## aminated m-HfO2(001) with 3.8 bridging NH2/nm² and 3.8 bridging OH/nm², reaction HfCl4 → HfCl3* + Cl*, 1.06 nm² cell, gas at 10 Pa
transition-state theory on HSE06-D3(BJ)//r²SCAN+rVV10 results
remark: r2SCAN+rVV10 missed its lab check on sticking probabilities; a lower path may exist; the product can fall back, so it assumes a further step that takes 1 s; the slab has a lower form; with estimated vibrations
log₁₀ of the net reaction rate per surface site (s⁻¹) at 150 °C, side reactions ignored: -7.7
log₁₀ of the net reaction rate per surface site (s⁻¹) at 250 °C, side reactions ignored: -5.4
log₁₀ of the net reaction rate per surface site (s⁻¹) at 350 °C, side reactions ignored: -4.6
log₁₀ of the net reaction rate per surface site (s⁻¹) at 450 °C, side reactions ignored: -4.0